Simulation summary

At the DFT-r2SCAN level, KAuTe [P63/mmc] shows a formation energy of -0.77 eV per atom.
According to r2SCAN+U, LiFe(AsO4)(OH) [P-1] has a formation energy of -1.69 eV per atom.
At the DFT-r2SCAN level, Sr2Rh3ZnP4 [C222] shows a formation energy of -0.89 eV per atom.
According to DFT-r2SCAN, K5Au4Se8Cl [P4/m] has a formation energy of -0.83 eV per atom.
At the DFT-PBE level, K2Y2H5 [R-3m] shows a formation energy of -0.35 eV per atom.
At the DFT-r2SCAN level, K3Tb(PO4)2 [P21/m] shows a formation energy of -2.84 eV per atom.
According to DFT-r2SCAN, MnP2O6 [I-42m] has a formation energy of -2.26 eV per atom.
At the r2SCAN+rVV10 level, PbHfBr6 [P-31c] shows a formation energy of -1.35 eV per atom.